Computed values

Compound & System & Functional & Remark & Result \\
\hline
substitutional Sb at a top-layer Si site of the Si-terminated C54-TiSi2(111) surface & axes a < b < c & RPBE on rescaled rev-vdW-DF2 geometries & the same calculation in rev-vdW-DF2 missed its lab check on pure metals; the clean surface is partly reconstructed & ΔE_sub (Sb from SbH3(g) − 3/2 H2(g), Si to Si(s)) -1.50 eV; impurity segregation energy, E(this site) − E(same site type 4.4 Å deep) -1.75 eV \\
the reaction CH2N* → HCN* + H* on Ni(111) & - & r2SCAN+rVV10//rev-vdW-DF2 & the same calculation in rev-vdW-DF2 missed its lab check & transition-state energy relative to the adsorbed reactant 0.87 eV \\
zinc-blende Si0.5Ge0.5 & vacancy-boron pair (V_Ge–B_Si), an ordered alloy, net spin 1 μB at charge 0 and 0 μB at charge -1 & r2SCAN + one-dimensional multiphonon theory with HSE06 coupling & the same atoms are lower as another defect; the spin is unsure; from an extrapolated curve; other routes probably dominate; near or past the s-wave limit, so it only shows fast capture; such values missed their lab check badly, and real capture can be far faster & σp (direct multiphonon, 300 K, q = -1) 1.1e-13 cm² \\
HfO2/N-incorporated SiO2 on (001) silicon & O atom (bonded to 4 Hf at 2.04 to 2.25 Å; 4.5 Å into the amorphous HfO2 from the SiO2/HfO2 interface nearest the channel's upper face) in a stack & HSE06 & one small model of the interface & q_O (IAO, ground state) -0.74 e \\
t-HfO2 (P42/nmc) & clamped to the polar phase's (011) plane at -3% biaxial strain, in its own lowest orientation & LDA & the same calculation in r2SCAN+rVV10 missed its lab check; the tetragonal cell is distorted, and is tetragonal only on average & energy difference from the polar Pca2_1 film, E − E_film(Pca2_1) -37.6 meV per formula unit \\
α-quartz silicon(IV) oxide & hydrogen-aluminum pair (H_i–Al_Si), charge 0 & r²SCAN & such values missed their lab check & initial-state Si 2p core-level shift ΔEB with respect to the perfect crystal for the atom at 3.1 Å from the defect centre -0.52 eV; initial-state O 1s core-level shift ΔEB with respect to the perfect crystal for the atom at 3.3 Å from the defect centre 0.20 eV; initial-state O 1s core-level shift ΔEB with respect to the perfect crystal for the atom at 3.4 Å from the defect centre 0.39 eV; initial-state Si 2p core-level shift ΔEB with respect to the perfect crystal for the atom at 3.4 Å from the defect centre -0.51 eV; initial-state O 1s core-level shift ΔEB with respect to the perfect crystal for the atom at 3.7 Å from the defect centre 0.13 eV; initial-state Si 2p core-level shift ΔEB with respect to the perfect crystal for the atom at 3.8 Å from the defect centre -0.49 eV \\
In-Ga-Zn oxide (amorphous, 1:3:2 metal atomic ratio) & In atom (bonded to 6 O; 3.87 Å from the defect) at an O vacancy holding two H (charge +2; as one H on metal and a hydroxyl; the missing O was bonded to 1 Ga and 3 Zn; nearest metals Ga at 1.7 Å, Zn at 2.1 Å, Zn at 2.2 Å, Zn at 2.7 Å and Ga at 3.0 Å) & HSE06 on r2SCAN geometries & such values missed their lab check, which had only other elements; a learned potential made the glass; includes a lasting rearrangement of the glass & ¹¹⁵In C_Q 279 MHz \\
gas-phase dissociative electron attachment e⁻ + SiMe2(OEt)2 → SiMe2(OEt) + OEt⁻ & - & PBE0-D3(BJ)//ωB97X-D3(BJ) & not checked against measurements & thermodynamic threshold energy at 0 K 3.39 eV \\